Task: estimate the r²SCAN result for SrIrGe (P-6m2).
Answer: interband contribution to ε2 at 3 eV 9.3 and interband contribution to ε2 at 5 eV 4.0